PET-MAD-S 1.6 (machine-learned potential) predicts that hexagonal Hf1 N2 Ti1 (space group P-6m2) has a lowest zone-center optical phonon frequency (negative if imaginary) of 197.7 1/cm.

DFT-PBEsol predicts that monoclinic Mg1 O3 Si1 (space group Cm) (remark: doubtful) has a cell parameter a of 12.18 Å and a lattice constant c of 5.988 Å.

DFT-PBEsol predicts that tetragonal Co2 Ge2 Ni1 Pt1 Si2 (space group P4mm) has a cell volume per atom of 12.6 A^3/atom.

PBE+D3(BJ) predicts that trigonal Se7 Te1 V3 W1 (space group P3m1) (at the lattice parameters of WMo₃Se₇Te) has a density of electronic states g(E) within roughly 0.4 eV on either side of the Fermi level of 0.401 states/eV per atom, a spin polarisation in the vicinity of the Fermi level of -21.76 % and a largest local spin magnetic moment μ_spin of 0.886 μ_B.